Formula & Space group & Case & Functional & Result \\
\hline
K2TiSnO6 & P4mm, #99 & - & r²SCAN+rVV10 & electronic density of states near the Fermi level (within about 0.4 eV) 0.381 states/eV per atom; spin polarization near the Fermi level -81.85 %; maximum spin magnetic moment on a single atom 0.512 Bohr magnetons \\
Mn4ZnGaC2 & P-6m2, #187 & neutral Mn-on-Ga antisite defect (MnGa), 32-atom cell & r2SCAN meta-GGA & electronic density of states near the Fermi level (within about 0.4 eV) 0.402 states/eV per atom; spin polarization near the Fermi level -28.83 %; total magnetization of the cell 43.55 Bohr magnetons \\